Computed values

Measurements on OsO4 (C2/c) find a formation enthalpy of -394.1 kJ/mol (yellow, 298 K). Calculations on monoclinic osmium tetroxide (C2/c, No. 15) with BEEF-vdW, with its ensemble's spread yield a ΔEf of -1.1 eV per atom. With revPBE+D3, we obtain for L21 InPd₂Zr a ΔEf of -0.7 eV per atom.